Calculated properties

## amorphous hydrogenated silicon carbonitride (a-SiCN:H) containing 21 at.% hydrogen (Si$_{46}$N$_{32}$C$_{26}$H$_{28}$ model), reaction Si-C + H2 → Si-H + H-C of one molecule with one Si-C bond, one 2.03 Å bond chosen for a low-energy saddle point, first shell 2 N + 2 C around the attacked Si and 4 Si around the leaving C, whose remaining bonds make angles of 112°, 121° and 131° with that bond
PBE0-D3(BJ) on r2SCAN+rVV10 geometries results
remark: the same calculation in r2SCAN+rVV10 missed its lab check on reaction energies; the glass is a bond-switching model; this glass's gap and easiest reactions may be those of defects
product-state energy with the free molecule plus empty glass as the zero of energy (negative = more stable): -0.72 eV

## amorphous SiO$_{2}$ slab carrying 4.1 F atoms per nm² of surface, etch step (*O)3SiF + CH3F(g) → (*O)2SiF2 + *OCH3 (CH3F breaking the Si-O back bond), fourfold-coordinated Si, initially 1.56 Å from F and 1.61/1.62/1.64 Å from its O neighbors, 1.61 Å bond dissociates, 1.45 nm² simulation cell
HSE06-D3(BJ)//r2SCAN+rVV10 with a CCSD(T) cluster correction results
remark: not checked against measurements; one patch of a glass that a learned potential made; one site of one small amorphous model; other bonds change too; the surface is metastable, as it has a lower form
energy of reaction (infinitely separated reactants to product): 0.69 eV

## MoSi$_{2}$(110) surface step PH$_{2}$(a) → PH(a) + H(a) (tetragonal phase, Mo/Si-terminated)
optB88-vdW//rev-vdW-DF2 results
remark: not checked against measurements
energy change of the surface reaction, each species adsorbed on its own: -0.24 eV

## CH$_{2}$CO(ads) → CH$_{2}$C(ads) + O(ads) on the Ir(100) surface
optB88-vdW//rev-vdW-DF2 results
remark: not checked against measurements
energy change of the surface reaction, each species adsorbed on its own: 0.21 eV

## reaction Hf(NH3)Cp2Cl* → Hf(NH2)Cp2Cl* + H* on Hf/N-terminated HfN(100)
RPBE//rev-vdW-DF2 results
remark: this method puts whole depositions too far uphill
energy change of the surface reaction, each species adsorbed on its own: -1.38 eV

## SiCl$_{3}$CH$_{2}$CHCH$_{2}$(ads) → CH$_{2}$CHCH$_{2}$(ads) + SiCl$_{3}$(ads) on NiSi(010) (Ni–Si termination, axis order b < a < c)
r2SCAN+rVV10//rev-vdW-DF2 results
remark: not checked against measurements
energy change of the surface reaction, each species adsorbed on its own: -0.35 eV

## SiH$_{3}$OCH$_{3}$* ⟶ SiH$_{2}$OCH$_{3}$* + H* on the Si-terminated ZrSi$_{2}$(021) surface (c < a < b)
RPBE//rev-vdW-DF2 results
remark: not checked against measurements
energy change of the surface reaction, each species adsorbed on its own: -1.16 eV

## Pt(C$_{2}$H$_{5}$)F$_{5}$(ads) → Pt(C$_{2}$H$_{4}$)F$_{5}$(ads) + H(ads) on the Pt(111) surface
optB88-vdW//rev-vdW-DF2 results
remark: this method puts whole depositions too far uphill
energy change of the surface reaction, each species adsorbed on its own: 0.38 eV

## surface reaction CH$_{3}$OH* → CH$_{2}$OH* + H* over Mo(110) in the presence of 2.3 adsorbed acac groups per nm², 1.75 nm² cell, acac: acetylacetonate
rev-vdW-DF2 results
remark: not checked against measurements; the layer has a lower arrangement that the search missed
energy change of the surface reaction, each species adsorbed on its own: -0.12 eV

## the reaction CN* → C* + N* on Al-terminated Ni2Al3(10-11)
r2SCAN+rVV10//rev-vdW-DF2 results
remark: not checked against measurements
energy change of the surface reaction, each species adsorbed on its own: -2.26 eV

## reaction Ta(NH2)Cp(CO)2* → TaCp(CO)2* + NH2* on N-terminated ε-TaN(10-11)
RPBE//rev-vdW-DF2 results
remark: this method puts whole depositions too far uphill; a pose with a barely broken bond is lower
energy change of the surface reaction, each species adsorbed on its own: -0.86 eV

## otherwise clean Ge(001)-(2×1) surface, reaction SnH2* → SnH* + H* (decomposition of an adsorbed fragment; the group's H moves to a surface Ge atom that is bonded to its site) bridging neighbouring atoms of two dimers in one row (Ge and Ge), 2.56 nm² slab cell
r2SCAN+rVV10 results
remark: not checked against measurements; a state with two lone dangling bonds may have a lower, spin-polarized form; the surface rearranged as it relaxed
ΔE$_{rxn}$: -0.85 eV